{"compound": "ZrZnTl₂S₄", "space_group": "C2/m, no. 12", "system": "ε_biax = +3% in the (001) plane", "method": "GGA-PBE", "longest Tl–neighbour distance in the first coordination sphere [angstrom]": 3.825, "strain perpendicular to the (001) plane [%]": -3.024}
{"compound": "Zn₂TlNaF₆", "space_group": "Pmm2, no. 25", "system": "external pressure of 7.5 GPa", "method": "GGA-PBEsol", "longest Tl–neighbour distance in the first coordination sphere [angstrom]": 2.908, "volumetric strain [%]": -7.815}
{"compound": "TaCu₂TlS₄", "space_group": "Ama2, no. 40", "method": "GGA-PBEsol", "longest Tl–neighbour distance in the first coordination sphere [angstrom]": 3.123}
{"compound": "InTlSeTe", "space_group": "Ima2, no. 46", "system": "ε_biax = -1% in the (010) plane", "method": "GGA-PBEsol", "longest Tl–neighbour distance in the first coordination sphere [angstrom]": 3.520, "strain perpendicular to the (010) plane [%]": 0.883}
{"compound": "thallium arsenic selenide (Tl₃AsSe₃)", "space_group": "R3m, no. 160", "method": "r²SCAN", "remark": "doubtful", "longest Tl–neighbour distance in the first coordination sphere [angstrom]": 4.021}
{"compound": "Tl₂CuSr₂O₆", "space_group": "Cmce, no. 64", "method": "GGA-PBEsol", "longest Tl–neighbour distance in the first coordination sphere [angstrom]": 2.110}
{"compound": "thallous chloride (TlCl)", "space_group": "Cmcm, no. 63", "method": "GGA-PBEsol", "longest Tl–neighbour distance in the first coordination sphere [angstrom]": 3.655}
{"compound": "GaTlPAs", "space_group": "Pmm2, no. 25", "system": "ε_biax = +1.5% in the (001) plane", "method": "GGA-PBEsol", "longest Tl–neighbour distance in the first coordination sphere [angstrom]": 2.660, "strain perpendicular to the (001) plane [%]": -1.556}